[rMS-RPBEl] MgCdHgS3 (No. 21): electron effective mass = 0.17 m0